First-principles data

We ran r2SCAN+rVV10 on the reaction As4(g) → As4* (adsorption of a growth species) on pristine (110) facet of GaP (A$_{cell}$ = 1.25 nm²) (remark: its k-points omit Γ, so the gap may be too wide) and found that its highest occupied state of the slab prior to adsorption, with respect to vacuum is -5.79 eV, its lowest unoccupied level of the slab before adsorption, relative to vacuum is -3.92 eV, its post-adsorption slab HOMO vs. E$_{vac}$ is -5.38 eV and its LUMO level of the slab with the molecule adsorbed (vacuum level = 0) is -3.50 eV. When an O atom (bonded to 1 Ga and 3 Zn; to 1 Ga and 2 Zn without the defect; 3.73 Å from the defect) at interstitial H (charge +1; as a hydroxyl; nearest metals Zn at 2.4 Å, Zn at 2.4 Å, Zn at 2.4 Å, Ga at 2.6 Å and Zn at 2.8 Å) in amorphous Ga-Zn oxide (Ga:Zn = 1:2) is calculated with r2SCAN (remark: not checked against measurements; a learned potential made the glass; includes a lasting rearrangement of the glass; without the cell's charged background, about 0.2 eV higher per unit of positive charge; with the core hole its sign may differ), the initial-state O 1s binding energy relative to the average for oxygen in the defect-free film is -0.04 eV and the initial-state oxygen 1s core-electron binding energy minus that of the same atom without the defect is 0.92 eV. We ran RPBE on r2SCAN geometries on Ca diffusion by exchange with a vacancy in titanium diboride [P6/mmm, No. 191] (replacing titanium, with a titanium-site vacancy as its partner) (remark: not checked against measurements; may not be converged with the cell's size) and found that its solute–vacancy binding enthalpy at 0 K (positive when the pair is bound) is -0.25 eV. When a Ga atom (bonded to 5 O; 3.28 Å from the defect) at interstitial H (charge -1; as H on metal; nearest metals Ga at 1.5 Å, Ga at 2.3 Å, Ga at 2.9 Å, Ga at 3.3 Å and In at 3.4 Å) in a-In-Ga-O (cation ratio In:Ga = 1:5) is calculated with r2SCAN (remark: such values missed their lab check; a learned potential made the glass; usually not the lowest form at this charge), the ⁷¹Ga NMR quadrupolar coupling parameter C_Q is -19.8 MHz and the quadrupole asymmetry parameter η is 0.65. We ran r2SCAN on heavily doped Ge (Fd-3m) with O substituting for 0.781% of the host atoms (3.4×10²⁰ cm⁻³) (periodic array of neutral dopants, at the undoped r2SCAN lattice, lowest competing form, site symmetry 3m) (remark: not checked against measurements) and found that its energy relative to the favored configuration with site symmetry mm2 is 0.08 eV, its mean bond distance between the oxygen atom and its first neighbours is 2.302 Å, its shortest nearest-neighbour bond length at the oxygen atom is 2.042 Å, its longest bond length around O is 3.084 Å and its displacement Δr of O relative to the host lattice site is 0.82 Å. When In on Al's site near the interface of amorphous Al2O3 on amorphous In3GaZn2O8 (5.3 Å into the amorphous Al2O3 from interface 1, at a site bonded to 5 O, Fermi level at the VBM of amorphous In3GaZn2O8, against tetragonal In and fcc Al) is calculated with HISS (remark: one site in one model; a hybrid's energy for a metal is a doubtful reference; not checked against measurements), the E$_f$ (q = 0) is 4.77 eV. When a Zn atom (bonded to 4 O; 3.75 Å from the defect) at interstitial H (charge -1; as a hydroxyl; nearest metals Zn at 2.3 Å, Zn at 2.3 Å, Ga at 2.4 Å, Zn at 2.4 Å and Zn at 2.6 Å) in a-Ga-Zn-O (cation ratio Ga:Zn = 1:5) is calculated with HSE06 on r2SCAN geometries (remark: such values missed their lab check; a learned potential made the glass; it may ionize in a larger cell; metals trap two of the electrons, and in HSE06 such forms are almost never as stable as charge +1; the sign means little, as η is near 1), the zinc-67 quadrupolar coupling C_Q is -29.8 MHz. When an As–Mg defect pair (AsC–MgC) in diamond (carbon) (charge -1, atom: Mg with 9 C at 1.82 to 2.25 Å and 1 As at 2.16 Å, part of the defect) is calculated with HSE06 ΔSCF on r2SCAN geometries (remark: such values missed their lab check, which had only other elements; one k-point can split like atoms by about 0.3 eV; the frozen core may make Mg's shifts 10 to 20% too large), the Mg 2p XPS chemical shift vs. Mg on the C site (q = -2) is 2.67 eV. When interstitial H near the HfO$_2$/GaN(0001) interface (depth 1.3 Å in amorphous HfO$_2$ from interface 1 (Ga-polar (0001) GaN/a-HfO$_2$), q = +1: bonded to 1 O, q = -1: bonded to 2 Hf) is calculated with r2SCAN (remark: one site in one model; includes a wider rearrangement of the stack; the H stays a proton, with its electrons on the stack's own atoms; not converged with the cell's size; the same calculation in HSE06 missed its lab check), the U_eff = E(q+1) + E(q−1) − 2E(q) at q = 0 is -2.20 eV. We ran RPBE//r2SCAN+rVV10 on the removal of one surface atom as Ti(g) on rearranged bare-surface C54-TiSi$_2$(001) with 3.8 O atoms per nm² adsorbed (1.57 nm² slab cell) (remark: not checked against measurements; a rebuilt layer, which a real surface needn't reach; an upper bound) and found that its energy required for removal at the least strongly held site found, any ligands being taken from the surface is 6.88 eV. We ran r2SCAN ΔSCF on HSE06 geometries on an O atom (bonded to 2 Si at 1.63 to 1.64 Å with an angle of 150°; 0.0 Å from the defect's centre; 4.2 Å into the amorphous SiO2 from the interface) at an O dangling bond (backed by one Si) (charge 0; spin moment 1 μB; 4.2 Å into the amorphous SiO2 from the interface) in a stack of SiO$_2$-on-silicon system with (111) substrate orientation (remark: atoms' shifts narrowly missed their lab check; one small model of the interface; the mean of any spin-split line; atoms move off their sites; the defect has rebonded away from its first site) and found that its ΔE$_B$(O 1s) referenced to the average line position inside the a-SiO$_2$ layer without the defect is -0.10 eV. When an N atom (in H3N2; bonded to 2 H and N, and to Cu of the surface) of the adsorbed product of the step N2H4 → NHNH2* + H* (N2H4 dissociates at a bond to H) on clean (100) surface of copper (adsorbed at an areal density of 0.99/nm²) is calculated with r2SCAN ΔSCF on r2SCAN+rVV10 geometries (remark: the product may have lower forms), the N 1s binding energy (referenced to the Fermi level, calibrated to one measured line) is 400.36 eV. When the gas-phase dissociative ionization e⁻ + Ti(allyl)Cl3 → Ti(allyl)Cl2⁺ + Cl + 2 e⁻ is calculated with CCSD(T)//ωB97X-D3(BJ) (remark: not checked against measurements; some of this molecule's thresholds have a large triples correction), the 0 K thermochemical limit for the reaction is 11.17 eV. We ran ωB97M-V/SMD//B3LYP-D4 on the aqueous cleavage of the Si-P bond of SiH2(OH)-PH2 (a cluster model of phosphorus-doped silicon) by HF2⁻ with NH4⁺ (associative route in 1 M pre-associated etchant with 3 extra explicit solvent waters) (remark: this method missed its lab check) and found that its gas-phase electronic component of the free-energy barrier at 25 °C is 17.2 kJ mol⁻¹, its contribution of implicit solvation to the free energy of activation at 25 °C is -12.8 kJ mol⁻¹, its ΔZPE term of the free-energy barrier ΔG‡ at 25 °C is 3.6 kJ mol⁻¹, its thermal enthalpy contribution to ΔG‡ at 25 °C is -1.5 kJ mol⁻¹ and its -TΔS term in the Gibbs free energy barrier at 25 °C is 52.1 kJ mol⁻¹. We ran HSE06 on Mg on Si's site next to interstitial O in 4H-SiC [P63mc] (4H polytype, charge +1, spin 1/2, on the quasi-cubic site of Si, about C1 symmetry, nucleus: C with 3 Si at 1.82 to 1.83 Å and 1 Mg at 2.02 Å, 3.52 Å from the atom with the most spin) and found that its A(¹³C) principal value (smallest in magnitude) is -0.01 MHz, its intermediate-magnitude principal value of the ¹³C hyperfine tensor is -0.16 MHz, its principal ¹³C hyperfine coupling constant of largest magnitude is 24.8 MHz and its part of the ¹³C hyperfine constant a$_{iso}$ due to core-electron spin polarization is -9.38 MHz. When the etch step (*N)2SiF2 + HF(g) + NH3(g) → (*N)SiF3 + *NH + NH3(g) (HF breaking the Si-N back bond, with NH3 as the proton's relay; once the site has reacted with 1 HF; the site also has a dative bond to *NH2) on β-Si3N4(0001) with 6.0 NH2 and 6.0 NH per nm² (1.50 nm² cell) is calculated with HSE06-D3(BJ)//r2SCAN+rVV10 (remark: not checked against measurements; other bonds change too), the reaction energy from the separated reactants to the separated products, at the best site found is -1.41 eV. We ran ωB97M-V//ωB97X-D3(BJ) on the gas-phase dissociative electron attachment e⁻ + Si(OMe)3(acac) → Si(OMe)2(acac)⁻ (rearranged) + OCH3 (acac: acetylacetonato) (remark: not checked against measurements) and found that its 0 K thermochemical limit for the reaction is 2.54 eV. When an In atom (bonded to 5 O; 2.52 Å from the defect) at interstitial H (charge -1; as a hydroxyl; nearest metals In at 2.5 Å, In at 2.5 Å, In at 2.8 Å, In at 3.0 Å and In at 3.3 Å) in amorphous In-Ga oxide (In:Ga = 3:1) is calculated with r2SCAN (remark: such values missed their lab check, which had only other elements; a learned potential made the glass; it may ionize in a larger cell; metals trap two of the electrons, and in HSE06 such forms are almost never as stable as charge +1; includes a lasting rearrangement of the glass), the nuclear quadrupole interaction constant C_Q(¹¹⁵In) is 181 MHz and the quadrupole asymmetry parameter η is 0.79. When an O atom (bonded to 3 Ga and 1 Zn; 2.98 Å from the defect) at an O vacancy holding two H (charge 0; as two H on metals; the missing O was bonded to 1 Ga and 3 Zn; nearest metals Zn at 1.7 Å, Zn at 2.0 Å, Ga at 2.3 Å, Zn at 2.9 Å and Ga at 3.2 Å) in amorphous oxide with a metal composition of In:Ga:Zn = 1:3:2 is calculated with r2SCAN (remark: not checked against measurements; a learned potential made the glass; with the core hole its sign may differ), the initial-state O 1s binding energy relative to the average for oxygen in the defect-free film is 0.46 eV and the initial-state oxygen 1s core-electron binding energy minus that of the same atom without the defect is 0.18 eV. We ran r2SCAN+rVV10 on one Ti atom adsorbed on clean p(2×2)-reconstructed Ge(100) with asymmetric dimers (surface reaction allowed) (remark: this method missed its lab check; an atom lies within the surface; it reacts with the surface, and a lower structure may well be missing) and found that its atomic binding energy to the surface, referenced to the atom in vacuum (positive if bound) is 5.12 eV. When magnesium cluster (n = 5) on a bare monoclinic-phase HfO$_2$(-111) substrate (most stable structure located, not reacted with the substrate) is calculated with PBEsol (remark: the same calculation in r2SCAN+rVV10 missed its lab check; rests on an intact structure that is metastable against reacting with the surface; a cluster changed between flat and heaped in this method), the island binding energy per atom with respect to well-separated adatoms (> 0 if bound) is 0.34 eV and the energy to remove one atom from the cluster as an isolated adatom is 0.62 eV. We ran RPBE//rev-vdW-DF2 on HI adsorbed on Rh(111) precovered with 1.9 (MeCp) per nm² (1.57 nm² cell) (remark: the same calculation in rev-vdW-DF2 missed its lab check on clean surfaces; a bond is so stretched that an adsorbate may be little more than its pieces; includes a transfer of charge that depends on the cell, and is probably overstated; an adsorbed state may be short-lived; the clean surface's cell may differ in width) and found that its E$_{ads}$ − E$_{ads}$(clean surface), positive if weaker is 0.16 eV. When the fcc Ir(111) / Mo-terminated A15 Mo3Si(001) junction (bottom-to-top order, 15:4 surface-cell match, maximum strain 1.1%, 14° twist between close-packed rows of successive crystals) is calculated with r2SCAN (remark: an idealized interface; the two crystals' first layers interlock), the interface interlayer spacing, Ir below, Mo$_3$Si above is 0.14 Å. When a Li–H defect pair (Li$_{Mg}$–H$_{i}$) in rocksalt magnesium oxide (charge 0, Cs symmetry, local vibrational mode: the 2nd highest of 2, a bend or wag of H across its bond to O) is calculated with r2SCAN, the harmonic wavenumber is 1220 1/cm, the harmonic vibrational frequency of the deuterated defect (H → D) is 909 1/cm and the ω$_{harm}$ (⁶Li substituted for ⁷Li at the defect Li) is 1225 1/cm.